{"formula": "oxygen vacancy (V_O) close to the interface of ZnO(11-20) with amorphous Al2O3", "case": "within a-Al2O3, 2.3 Å beyond interface 2, first shell of 3 Al", "xc": "TASK", "remark": "one site in one model; a nearby site is lower; a lower state of another sort isn't counted; not converged with the cell's size; a lower structure may be missing; the same calculation in HSE06 missed its lab check", "energy of the +2/+1 transition level relative to the valence-band edge of ZnO [eV]": 0.93}